According to RS-DDH, stannite Cu2CdSiTe4 has a computed max. energy gap near E_F of 1.048 eV and a computed highest occupied to lowest unoccupied eigenvalue gap of 1.048 eV.

According to RS-DDH, Fe replacing Mg in magnesium aluminum oxide (Cmcm) (1 out of 6) (remark: doubtful) has a computed max. energy gap near E_F of 5.712 eV.

At the DD-RSH-CAM level, Ni replacing Pd in potassium hexafluoropalladate(IV) (P-3m1) (1 out of 6) shows a computed max. energy gap near E_F of 8.289 eV and a computed highest occupied to lowest unoccupied eigenvalue gap of 8.289 eV.

At the RS-DDH level, Mn replacing Ga in β-gallium monosulfide (1 out of 16) shows a computed max. energy gap near E_F of 1.192 eV, a computed highest occupied to lowest unoccupied eigenvalue gap of 0.834 eV, a cell spin magnetic moment of 4 μ_B and a maximum spin magnetic moment on a single atom of 4.074 μ_B. Experiment gives undoped GaS (P63/mmc) a band gap of 2.5 eV.

According to r²SCAN, TiMnIrGe (F-43m) has a computed max. energy gap near E_F of 0.470 eV and a computed highest occupied to lowest unoccupied eigenvalue gap of 0.470 eV.

At the HSE06 level, Ga replacing vanadium in calcium metavanadate (C2/m) (1 out of 6) (remark: doubtful) shows a computed max. energy gap near E_F of 2.504 eV.

At the HSE03 level, Rb3K2AgSb2 (R-3m) shows a computed max. energy gap near E_F of 1.210 eV and a computed highest occupied to lowest unoccupied eigenvalue gap of 1.210 eV.

At the r²SCAN level, a neutral vacant O site (site 3 of 12) in rubidium hydrogen selenate (P1) (cell size N_atoms = 42) shows a computed max. energy gap near E_F of 3.485 eV and a computed highest occupied to lowest unoccupied eigenvalue gap of 3.485 eV.